Simulation summary

Crystal	Space group	Case	Theory	Result
Na3Pt7B2	R-3m	-	r2SCAN	density ρ 12.61 g/cc; decomposition energy (negative if stable) 30 meV atom⁻¹; E_coh 5.07 eV atom⁻¹; total density of states (TDOS) at E_F 0.42 per eV per atom
gadolinium cobalt boride GdCo4B4	P4_2/nmc, #137	-	r2SCAN	density ρ 8.29 g/cc; decomposition energy (negative if stable) 22 meV atom⁻¹; E_coh 5.69 eV atom⁻¹; total density of states (TDOS) at E_F 0.29 per eV per atom
intermetallic NaAuSn	Pnma, #62	-	r2SCAN	density ρ 8.03 g/cc; decomposition energy (negative if stable) -36 meV atom⁻¹; E_coh 2.97 eV atom⁻¹; total density of states (TDOS) at E_F 0.23 per eV per atom
iron tin selenide FeSnSe2	Pmmn, #59	-	r2SCAN	density ρ 5.29 g/cc; decomposition energy (negative if stable) 57 meV atom⁻¹; E_coh 3.62 eV atom⁻¹
Ba2CuF2Sb	P6_3/mmc, #194	-	r2SCAN	density ρ 5.59 g/cc; decomposition energy (negative if stable) 45 meV atom⁻¹; E_coh 4.51 eV atom⁻¹
lanthanum zinc iodide La2Zn2I	R-3m, #166	-	r2SCAN	density ρ 6.15 g/cc; decomposition energy (negative if stable) -55 meV atom⁻¹; E_coh 3.22 eV atom⁻¹; total density of states (TDOS) at E_F 0.25 per eV per atom
thallium molybdenum oxide TlMoO3	Pm-3m, #221	-	r2SCAN	density ρ 9.17 g/cc; decomposition energy (negative if stable) 132 meV atom⁻¹; E_coh 4.92 eV atom⁻¹; total density of states (TDOS) at E_F 0.24 per eV per atom
magnesium gallium germanide MgGa3Ge	P4/nmm, #129	-	r2SCAN	density ρ 5.39 g/cc; decomposition energy (negative if stable) 159 meV atom⁻¹; E_coh 2.77 eV atom⁻¹; total density of states (TDOS) at E_F 0.35 per eV per atom
Hg3Sb2Se6	I-43m, #217	-	r2SCAN+rVV10	density ρ 6.26 g/cc; decomposition energy (negative if stable) 27 meV atom⁻¹; E_coh 2.43 eV atom⁻¹
sodium silver bismuth sulfide NaAgBi2S4	C2/m, #12	-	r2SCAN	density ρ 6.11 g/cc; decomposition energy (negative if stable) 10 meV atom⁻¹; E_coh 3.12 eV atom⁻¹
NbTeI	Cm	-	r2SCAN+rVV10	density ρ 6.50 g/cc; decomposition energy (negative if stable) 42 meV atom⁻¹; E_coh 4.15 eV atom⁻¹
Sn2(BF4)F3	P3m1	-	r2SCAN+rVV10	density ρ 3.78 g/cc; decomposition energy (negative if stable) 25 meV atom⁻¹; E_coh 4.65 eV atom⁻¹
calcium gold nitride Ca2AuN	Cmcm, #63	-	r2SCAN	density ρ 6.16 g/cc; decomposition energy (negative if stable) -38 meV atom⁻¹; E_coh 4.01 eV atom⁻¹; total density of states (TDOS) at E_F 0.08 per eV per atom
ZrAu2	I4/mmm	-	PBEsol	density ρ 14.71 g/cc; total density of states (TDOS) at E_F 0.56 per eV per atom
yttrium ruthenium nitride Y8Ru4N3	P4mm, #99	-	r2SCAN+rVV10	density ρ 6.75 g/cc; decomposition energy (negative if stable) 143 meV atom⁻¹; E_coh 5.92 eV atom⁻¹; total density of states (TDOS) at E_F 0.44 per eV per atom
cesium copper palladium sulfide Cs3CuPdS4	Cmc2_1, #36	NSP calculation	r2SCAN	density ρ 4.12 g/cc; E_coh 3.35 eV atom⁻¹